Simulation summary

At the HSE level, Co incorporated on the Ga sublattice in GaN (charge 0, spin 2, about Cs symmetry, nucleus: Ga with 4 N at 1.94 to 1.96 Å, 3.18 Å from the atom with the most spin, mean of 2 alike) shows a ⁶⁹Ga quadrupole coupling constant of 3.13 MHz, an asymmetry of the EFG tensor of 0.12, a Voronoi atomic spin population ρ of 0.006 electrons, a N$_p$↑ − N$_p$↓ in the atom's PAW sphere of 0.003 electrons and a d-projected spin magnetization within the atom's PAW sphere of 0.003 electrons.